pseudomorphic Fe/Ti(0001) by r2SCAN+rVV10 → ε$_{min}$ relative to the film's own bcc (110) (tensile > 0) 2.6 %, most tensile principal misfit strain, measured from its own bcc (110) (compression negative) 25.6 %, film strain from lattice misfit, fcc (111) at the same volume per atom as the unstrained state (positive for tension) 15.1 %
aqueous-phase oxidation of the silicon–germanium bond in Si(GeH$_{3}$)(OH)$_{2}$-GeH$_{3}$ (a model cluster for SiGe) using H$_{2}$O$_{2}$ as the oxidant along with HCl, 3 extra explicit H2O, preassociated etchant at 1 mol/L, multistep oxidation by ωB97M-V/SMD//B3LYP-D4 (remark: this method missed its lab check; ωB97M-V's barriers for Ge and SiGe are far above those from measured etch rates) → gas-phase electronic energy component of the Gibbs free energy of activation at 25 °C 20.8 kJ/mol, continuum solvation correction ΔΔG_solv to the free-energy barrier at 25 °C 20.3 kJ/mol, zero-point correction to the Gibbs free energy barrier at 25 °C -2.0 kJ/mol, thermal enthalpy part of the Gibbs energy barrier at 25 °C -0.9 kJ/mol, −TΔS‡ at 25 °C 57.0 kJ/mol
amorphous 5:1:6 indium-gallium-zinc oxide, O atom (bonded to 2 In and 1 Zn; 2.36 Å from the defect) at an O vacancy (charge 0; the missing O was bonded to 3 In; nearest metals In at 1.3 Å, In at 2.2 Å, In at 3.0 Å, Zn at 3.3 Å and In at 3.3 Å) by DFT (r2SCAN) (remark: not checked against measurements; a learned potential made the glass; includes a lasting rearrangement of the glass; with the core hole its sign may differ) → initial-state contribution to the O 1s binding energy shift from the average over O atoms in the defect-free film -0.22 eV, initial-state contribution to the O 1s binding energy shift, referenced to the same atom with no defect present -0.09 eV
Ni3Si in Pm-3m, antiphase boundary on (001), with a shift of 1/2[110] by DFT (r2SCAN) (remark: this method missed its lab check; a lower, probably false magnetic state was set aside) → planar fault energy 609 mJ/m²
β-Si$_{3}$N$_{4}$, As substituting for Si, +1 charge state, 1 × 10²⁰ defects per cm³, excluding scattering by free carriers, isotropic average by r2SCAN + T-matrix and Boltzmann transport (remark: this method missed its lab check on dopants that give free carriers; the defect's scattering is probably a little low; this method makes the pure crystal's conductivity far too high) → κ$_{L}$ (300 K, boundary MFP 20 nm) 19.6 W/m·K, κ$_{L}$ (300 K, boundary MFP 100 nm) 40.4 W/m·K, κ$_{L}$ (300 K, boundary MFP 1000 nm) 74.6 W/m·K
reaction Mo((CH3)3CN)2(CH3NCH2)(N(CH3)2)* → Mo((CH3)3CN)2(N(CH3)2)* + CH3NCH2* on Mo(110) by RPBE//rev-vdW-DF2 (remark: this method puts whole depositions too far uphill) → ΔE$_{r}$ (each adsorbed species calculated separately) -0.71 eV
a-HfO$_{2}$ surface prepared with 6.7 OH per nm² and then dosed to an uptake of 0.8 HCl per nm², removal of one surface atom as H2O(g), 1.20 nm² slab cell by RPBE//r2SCAN+rVV10 (remark: not checked against measurements; a rebuilt layer, which a real surface needn't reach; an upper bound; one patch of a glass that a learned potential made) → E$_{removal}$ (easiest site found, any ligands from the surface) 0.84 eV
cubic Ge in Fd-3m, Ge recoil, primary knock-on atom with 4 bonds to Ge, given 20.6 eV of kinetic energy along [-1 0.19 0], 47° from head-on with a bonded neighbor, aimed 1.5 Å wide of the Ge atom 4.5 Å ahead, one 144-atom simulation at 0 K by PBEsol on r2SCAN geometries (remark: not checked against measurements) → total formation energy of the relaxed residual defects 4.57 eV
B4 ZnO, Ge substituting for Zn, q = +2 by DFT (r2SCAN) → Ge off-site displacement Δr 0.01 Å
reaction Rh(acac)(CO)2* + O* → Rh(CH3C(O)CHC(CH2)O)(CO)2* + OH* on Rh(111) precovered with 7.6 O per nm², 1.57 nm² cell, acac: acetylacetonate by harmonic transition-state theory on RPBE//rev-vdW-DF2 (remark: the layer rearranges into a higher form than its reference, and a lower one may exist; the search may have missed a lower arrangement of the layer; may be too fast, as any rise to the separated fragments isn't counted) → log₁₀(k$_{1}$/s⁻¹), forward step, per site with θ = 1 for each adsorbed reactant, T = 200 °C -0.2, log₁₀(k$_{1}$/s⁻¹), forward step, per site with θ = 1 for each adsorbed reactant, T = 300 °C 2.0, log₁₀(k$_{1}$/s⁻¹), forward step, per site with θ = 1 for each adsorbed reactant, T = 400 °C 3.5
tetragonal Al$_{4}$Ca in I4/mmm by RPBE (remark: not checked against measurements) → total EPC strength λ 0.449, λ$_{tr}$ along the a axis 0.514, λ$_{tr}$ along the c axis 0.420, Allen-Dynes logarithmic average phonon frequency 12.6 meV
amorphous 2:1:3 indium-gallium-zinc oxide, O atom (bonded to 3 In and 1 Zn at 1.96 to 2.22 Å), defect-free quenched configuration #1 by DFT (r2SCAN) (remark: such values missed their lab check; a learned potential made the glass) → ¹⁷O quadrupole coupling C_Q (eQV_zz/h) -2.20 MHz, EFG asymmetry parameter η 0.83